Relaxed structures from a DFT study of cleavage through a sheet of O on N sites in the (10-10) plane of TaN (P-6m2); WC-type structure, 2.95 O per nm² or 1 per 4 primitive cells of the plane, neutral cell, cut between atomic planes 1.70 Å apart, with N outermost on one side and Ta on the other

They can include metastable forms, forms that only their symmetry keeps from distorting, and reference structures, such as a clean host or a free molecule. Many lattices were held, and may come from another functional. Learned potentials proposed many of the starting structures, and made any amorphous part.

A slab (19 N, 1 O and 20 Ta atoms), relaxed in r2SCAN with the first 8 atoms held:
40
Lattice="0 -5.8717 0 5.7692 -2.9358 0 0 0 23.5" pbc="T T F"
Ta 0.002 -4.405 11.335
Ta 2.886 -4.405 11.335
Ta 0.002 -1.469 11.335
Ta 2.886 -1.469 11.335
N 1.444 -5.873 12.183
N 4.328 -5.873 12.183
N 1.444 -2.937 12.183
N 4.328 -2.937 12.183
N 2.886 -5.873 5.946
N 0.002 -2.937 5.946
N 2.886 -2.937 5.946
N 0.002 -0.001 5.946
Ta 4.328 -7.341 6.431
Ta 1.444 -4.405 6.431
Ta 4.328 -4.405 6.431
Ta 1.444 -1.469 6.431
Ta 2.886 -5.873 8.779
Ta 0.001 -2.937 8.779
Ta 2.886 -2.937 8.778
Ta 0.002 -0.001 8.778
N 4.328 -7.341 9.653
N 1.444 -4.405 9.653
N 4.328 -4.405 9.653
N 1.444 -1.469 9.653
Ta 2.887 -5.873 13.885
Ta 0.001 -2.937 13.885
Ta 2.887 -2.937 13.887
Ta 0.001 -0.001 13.887
N 4.328 -7.346 14.74
N 1.444 -4.405 14.724
N 4.328 -4.4 14.74
N 1.444 -1.469 14.724
Ta 2.866 -7.316 16.448
Ta 0.021 -4.38 16.448
Ta 2.866 -4.43 16.448
Ta 0.021 -1.494 16.448
N 1.439 -5.873 17.068
N 4.328 -5.873 17.102
N 1.449 -2.937 17.068
O 4.328 -2.937 17.109

A periodic cell of the crystal with a sheet of the guest (19 N, 1 O and 20 Ta atoms), relaxed in r2SCAN with its height free:
40
Lattice="0 -5.8717 0 5.7692 -2.9358 0 0 -1.4679 12.7092" pbc="T T T"
Ta 2.886 -4.404 0.844
Ta 5.767 -4.404 0.844
Ta 2.869 -7.34 0.864
Ta 0.016 -4.404 0.864
N 1.442 -5.872 1.695
N 4.327 -5.879 1.682
N 1.442 -2.936 1.695
N 4.327 -2.928 1.682
Ta 0 -5.872 3.392
Ta 2.885 -5.872 3.393
Ta 0 -2.936 3.393
Ta 2.885 -2.936 3.392
N 4.327 -7.34 4.238
N 1.443 -4.404 4.238
N 4.327 -4.404 4.235
N 1.442 -1.468 4.238
Ta 2.885 -7.34 5.934
Ta 0 -4.404 5.934
Ta 2.884 -4.404 5.933
Ta 0 -1.468 5.933
N 4.327 -8.808 6.783
N 1.442 -5.872 6.783
N 4.327 -5.871 6.784
N 1.443 -2.936 6.783
Ta 5.768 -8.808 8.474
Ta 2.885 -5.872 8.471
Ta 5.768 -5.872 8.471
Ta 2.886 -2.936 8.474
N 1.442 -7.339 9.322
N 4.327 -7.343 9.332
N 1.442 -4.404 9.322
N 4.327 -4.4 9.333
Ta 2.869 -7.324 11.003
Ta 0.015 -4.388 11.003
Ta 2.869 -4.419 11.003
Ta 0.016 -1.483 11.003
O 4.327 -8.807 11.858
N 1.44 -5.872 11.852
N 4.327 -5.872 11.853
N 1.445 -2.936 11.852
